Computed values

crystal	symmetry	case	functional	result	observed
Ta3CN2	Amm2	-	PET-OMAD-S (machine-learned potential)	cell volume per atom 11.5 Å³/atom	-
HfO4Sn	P21/c	-	DFT (PBE)	cell volume per atom 12.7 Å³/atom	-
C2HfSi	Cm	-	DFT-LDA	minimum distance from Hf to its nearest neighbors 2.092 Å; maximum first-shell Hf–neighbour separation r_max 2.403 Å	-
HfNbO8Si2	I-4	-	SevenNet-0 (machine-learned potential)	c44 78.10 GPa	-
MgZnO2	R3m	+2.4% biaxial strain in the (0001) plane	DFT-LDA	calculated energy band gap 1.82 eV	Mg0.5Zn0.5O (alloy): band gap 4.5 eV (film)
ordered WS1.5Se0.5	-	2D slab, on the lattice of Re2S3Se	r2SCAN meta-GGA	calculated energy band gap 1.89 eV	-
Hf2S3Se	P3m1	-	DFT-LDA	cell volume per atom 21.2 Å³/atom	-
CdF4Pb	P4/mmm	-	DFT (PBEsol)	CBM effective mass 0.48 m_e	-
N11Sc3Si6	P4bm	-	PET-MAD-S 1.6 (machine-learned potential)	cell volume per atom 11.3 Å³/atom	-
MoSSe	-	sheet, +3% biaxial strain in its plane	vdW-DF-cx	CBM effective mass 0.47 m_e	-
BGaK2O4	F-43m	-	r2SCAN meta-GGA	ρ 3.441 g/cm^3; average nearest-neighbor distance 1.927 Å; lattice parameter a 7.547 Å; ⟨d⟩ from the Ga site to its 4 NNs 1.797 Å	-
Br4GeZn4	P-43m	-	DFT (PBE)	cell volume per atom 28.3 Å³/atom	-